Computed values

## the aqueous cleavage of the Ga-O bond of [Ga(OH)3-OSi(OH)3]⁻ (a cluster model of a silicate of Ga) by OH⁻, 3 further explicit waters, etchant at 1 mol/L, hydrolysis
LC-ωPBE-D3(BJ)/SMD//B3LYP-D4 results
remark: this method missed its lab check; the change with temperature is unreliable; continuum solvation is poor at so high a charge; the metal has fewer neighbors than in many solids, so may react far more easily than its film; the metal may hold too few waters; ωB97M-V's barriers on metals are below measured ones; forms with a further bridge, which can be much lower, were left out
log10 of the Eyring rate constant per bond (s⁻¹) at 80 °C and 1 M etchant: 4.9

## gas-phase reaction InH2(iBu) → InH + isobutane
r2SCAN-D4//PBE0-D3(BJ) results
remark: not checked against measurements
enthalpy of reaction at 298 K: -18.1 kJ/mol

## Al(100) + 0.8 O/nm² (adsorbed on the bare surface), reaction H2O(g) → O(surface) + H2(g), 1.27 nm² supercell
RPBE//r2SCAN+rVV10 results
remark: r2SCAN+rVV10 missed its lab check; a rebuilt layer, which a real surface needn't reach
average reaction energy from zero to this coverage: -1.33 eV

## tetragonal P42/nmc ZrO$_{2}$ with Ba substituting 6.25% of the cation sites and charge-compensating vacancies on 3.12% of the O sites, 0% biaxial strain relative to the polar phase's (111) plane, lowest-energy orientation for this phase, one Zr$_{30}$Ba$_{2}$O$_{62}$ SQS cell
r2SCAN+rVV10 results
remark: the tetragonal cell is distorted, and is tetragonal only on average
mean q$_{B}$(Ba): 1.54 e
mean q$_{B}$(Zr): 2.69 e
mean q$_{B}$(O): -1.35 e

## NH$_{2}$/NH-terminated amorphous Si$_{3}$N$_{4}$ (4.3 NH$_{2}$/nm², 4.3 NH/nm²), SiH4 adsorbed, surface cell area 1.16 nm²
transition-state theory on optB88-vdW//r2SCAN+rVV10 results
remark: not checked against measurements; one patch of a glass that a learned potential made; the slab has a lower form
Arrhenius E$_{des}$ for intact molecular desorption at 250 °C: 0.32 eV
decadic logarithm of the molecular desorption rate constant in s⁻¹ at 150 °C: 10.8
decadic logarithm of the molecular desorption rate constant in s⁻¹ at 250 °C: 11.6
decadic logarithm of the molecular desorption rate constant in s⁻¹ at 350 °C: 12.1
decadic logarithm of the molecular desorption rate constant in s⁻¹ at 450 °C: 12.4

## triclinic ordered Hf$_{0.5}$Zr$_{0.5}$O$_{2}$ (P-1), boron on the zirconium site (BZr), atomically ordered alloy
r2SCAN with HSE06 band edges + a polaron self-interaction correction results
remark: such peaks were too low in GaN; this method missed its lab check on levels
vertical emission energy for radiative electron capture by the 0 state: 3.06 eV

## chlorine–tantalum neutral-atom pair in isolation, lowest-energy electronic solution found, vs. two non-interacting atoms
scalar-relativistic PBE0 results
remark: not checked against measurements; lacks spin-orbit coupling, which matters here
interatomic potential at 1.6 Å: 5.306 eV
interatomic potential at 1.8 Å: -1.208 eV
interatomic potential at 2 Å: -3.699 eV

## diamond cubic Si (Fd-3m), Au on Si's site next to interstitial F, charge -1, C1 but nearly Cs symmetry
PBEsol at r2SCAN's lattice results
F-Si bond distance at the defect in the 64-site cell with one k-point: 1.649 Å

## crystalline SiO$_{2}$ in the α-cristobalite form, (101) face, with 4.9 F atoms/nm², reaction Si* + F* + CH3COOH(g) → Si(CH3COO)* + HF(g) at a top Si atom (originally bonded to 3 O and 1 F), 1.63 nm² supercell
rev-vdW-DF2//r2SCAN+rVV10 results
remark: not checked against measurements
reaction energy ΔE for taking up the ligand: 0.46 eV

## amorphous In-Ga-Zn-O (In:Ga:Zn = 1:1:4), Zn atom (bonded to 4 O; 3.97 Å from the defect) at interstitial H (charge +1; as a hydroxyl; nearest metals Zn at 2.3 Å, Zn at 2.4 Å, Zn at 2.5 Å, Zn at 2.6 Å and In at 2.7 Å)
LAK on r2SCAN geometries results
remark: such values missed their lab check; a learned potential made the glass
⁶⁷Zn quadrupole coupling C_Q (eQV_zz/h): 16.8 MHz

## amorphous In-Ga-Zn-O (In:Ga:Zn = 3:1:1), Zn atom (bonded to 4 O; 3.26 Å from the defect) at an O vacancy (charge 0; the missing O was bonded to 3 In; nearest metals In at 1.7 Å, In at 2.0 Å, In at 2.6 Å, Zn at 3.3 Å and In at 3.6 Å)
HSE06 on r2SCAN geometries results
remark: such values missed their lab check; a learned potential made the glass
⁶⁷Zn quadrupole coupling C_Q (eQV_zz/h): 20.4 MHz

## B2 ScAl, J ⟂ [100] within the (001) surface plane, single crystal, Fuchs-Sondheimer-type diffuse surfaces with p = 0
r2SCAN + a Boltzmann size-effect model results
remark: not checked against measurements; its bulk resistivity comes from a calculation that missed its lab check
electrical resistivity at T = 295 K for a square cross-section interconnect line with 5 nm width: 52.7 μΩ·cm
electrical resistivity at T = 295 K for a square cross-section interconnect line with 10 nm width: 33.2 μΩ·cm
electrical resistivity at T = 295 K for a square cross-section interconnect line with 20 nm width: 23.4 μΩ·cm